Computed values

## barium zirconium selenide BaZrSe<sub>2</sub> in P6<sub>3</sub>/mmc
r2SCAN results
density: 6.108 g/cm³
mean distance to the nearest neighbour: 2.908 Å
lattice constant a: 3.890 Å
lattice constant c: 16.04 Å
mean distance from the Ba site to its 6 nearest neighbours: 3.247 Å

## CsZnInF6 in P312
PBEsol results
static dielectric constant: 5.8